Computed values

Mg6RhPd5 (Cmmm)
functional: r2SCAN meta-GGA
optical absorption per unit volume of a small spherical particle in water between 400 and 700 nm: 26 μm²/μm³
optical absorption per unit volume of a small spherical particle in water between 700 and 1350 nm: 5.1 μm²/μm³